Calculated properties

AlAg₂Te₃ (Cc) by r2SCAN+rVV10 => rms displacement along one axis at 298 K (Ag) 0.173 Å, rms displacement along one axis at 298 K (Al) 0.141 Å, rms displacement along one axis at 298 K (Te) 0.145 Å
CsLuS2 (R-3m) by r2SCAN+rVV10 => rms displacement along one axis at 298 K (Cs) 0.120 Å, rms displacement along one axis at 298 K (Lu) 0.084 Å, rms displacement along one axis at 298 K (S) 0.089 Å
TaCuK₂Se₄ (Fddd) by r2SCAN+rVV10 => rms displacement along one axis at 298 K (K) 0.173 Å, rms displacement along one axis at 298 K (Cu) 0.150 Å, rms displacement along one axis at 298 K (Ta) 0.112 Å, rms displacement along one axis at 298 K (Se) 0.147 Å
TmRbO₂ (R3̄m) by r²SCAN => rms displacement along one axis at 298 K (Rb) 0.101 Å, rms displacement along one axis at 298 K (Tm) 0.064 Å, rms displacement along one axis at 298 K (O) 0.078 Å
NbNaO₂ (P6₃/mmc) by r²SCAN => rms displacement along one axis at 298 K (Na) 0.082 Å, rms displacement along one axis at 298 K (Nb) 0.046 Å, rms displacement along one axis at 298 K (O) 0.063 Å
ZrPdF₆ (R3̄) by r²SCAN => rms displacement along one axis at 298 K (Pd) 0.102 Å, rms displacement along one axis at 298 K (Zr) 0.101 Å, rms displacement along one axis at 298 K (F) 0.145 Å
BiZnBa₂As (P2₁/m) by r2SCAN+rVV10 => rms displacement along one axis at 298 K (Ba) 0.124 Å, rms displacement along one axis at 298 K (Zn) 0.127 Å, rms displacement along one axis at 298 K (Bi) 0.120 Å, rms displacement along one axis at 298 K (As) 0.116 Å
V₂Mg₂BaO₈ (I4₁/acd) by r²SCAN => rms displacement along one axis at 298 K (Ba) 0.088 Å, rms displacement along one axis at 298 K (Mg) 0.078 Å, rms displacement along one axis at 298 K (V) 0.067 Å, rms displacement along one axis at 298 K (O) 0.087 Å
SnSc₃K₃S₈ (R3̄m) by r²SCAN => rms displacement along one axis at 298 K (K) 0.130 Å, rms displacement along one axis at 298 K (Sc) 0.093 Å, rms displacement along one axis at 298 K (Sn) 0.093 Å, rms displacement along one axis at 298 K (S) 0.093 Å
Mg₂SiO₄ (magnesium orthosilicate) (P3̄m1) by r²SCAN => rms displacement along one axis at 298 K (Mg) 0.075 Å, rms displacement along one axis at 298 K (Si) 0.060 Å, rms displacement along one axis at 298 K (O) 0.071 Å
RuTaP (Pnma) by r²SCAN => rms displacement along one axis at 298 K (Ta) 0.060 Å, rms displacement along one axis at 298 K (Ru) 0.056 Å, rms displacement along one axis at 298 K (P) 0.059 Å
LiPN₂ (I4̄2d) by r²SCAN => rms displacement along one axis at 298 K (Li) 0.101 Å, rms displacement along one axis at 298 K (P) 0.051 Å, rms displacement along one axis at 298 K (N) 0.064 Å